Calculated properties

Crystal, Space group, Case, Method, Remark, Result
VMo4, R-3m, "(0001) surface, 13.4 Å film", r2SCAN+SOC, -, density of states within about 0.2 eV of the Fermi level 0.817 states/eV per atom
(11-20)-oriented SrCaAu2Zn2 surface, #164, 6.8 Å thick layer, r2SCAN, doubtful, density of states within about 0.2 eV of the Fermi level 0.623 states/eV per atom
(10-10)-oriented ZrNi3Zn2 surface, #164, 7.2 Å thick layer, r2SCAN+rVV10, -, density of states within about 0.2 eV of the Fermi level 0.564 states/eV per atom
(100)-oriented TiCoAl surface, #107, 8.5 Å thick layer, BEEF-vdW, -, density of states within about 0.2 eV of the Fermi level 0.973 states/eV per atom
(100)-oriented LaRhGa3 surface, #107, 4.3 Å thick layer, r2SCAN, -, density of states within about 0.2 eV of the Fermi level 0.968 states/eV per atom
(001)-oriented LaPtAl surface, #62, 7.8 Å thick layer, r2SCAN, -, density of states within about 0.2 eV of the Fermi level 0.886 states/eV per atom
Ta2AgF12, #2, "2D sheet, layer number N = 1", r2SCAN+D3(BJ), -, density of states within about 0.2 eV of the Fermi level 0.375 states/eV per atom
(101)-oriented TiV3 surface, #129, 8.7 Å thick layer, BEEF-vdW, -, density of states within about 0.2 eV of the Fermi level 1.450 states/eV per atom
(010)-oriented La3Pd3Ge surface, #44, 4.3 Å thick layer, HSE06, -, density of states within about 0.2 eV of the Fermi level 0.642 states/eV per atom
(110)-oriented Sc5NiAg4 surface, #123, 4.6 Å thick layer, HSE06, -, density of states within about 0.2 eV of the Fermi level 0.762 states/eV per atom
(0001)-oriented Ta2W5 surface, #166, 12.9 Å thick layer, rMS-RPBEl, -, density of states within about 0.2 eV of the Fermi level 0.644 states/eV per atom
(110)-oriented RhNiCuZn surface, #216, 4.1 Å thick layer, PBEsol+SOC, -, "density of states within about 0.2 eV of the Fermi level 1.371 states/eV per atom; largest spin moment on one atom 0.477 μB; largest orbital moment on one atom, in size 0.061 μB"
(100)-oriented LaRhSb2 surface, #129, 13.1 Å thick layer, PBEsol, -, density of states within about 0.2 eV of the Fermi level 0.658 states/eV per atom
(010)-oriented Fe2CoNi3 surface, #65, 10.4 Å thick layer, WC, -, density of states within about 0.2 eV of the Fermi level 0.787 states/eV per atom; largest spin moment on one atom 3.083 μB
Pt3Ni, -, "(100) film, about 8 Å thick, with Co for the outermost Ni", PBEsol, -, density of states within about 0.2 eV of the Fermi level 1.553 states/eV per atom; spin polarisation near the Fermi level -27.97 %; largest spin moment on one atom 2.088 μB
(11-20)-oriented LuBiO2 surface, #166, 3.4 Å thick layer, PBEsol, -, density of states within about 0.2 eV of the Fermi level 0.384 states/eV per atom